Calculated properties

gaseous Mo(C4H6)(CO)2 (name: (butadiene)dicarbonylmolybdenum) was studied in ωB97M-V//ωB97X-D3(BJ) (remark: not checked against measurements; a ground state's spin is unsure), where its ionization energy (adiabatic) equals 6.92 eV.